First-principles data

## GaTa₄Se₈ (F4̄3m), element: Se
r²SCAN, with a core hole results
mean Se 3d5/2 binding energy with a core hole: 54.37 eV
range of the Se 3d5/2 binding energies over the sites: 0.31 eV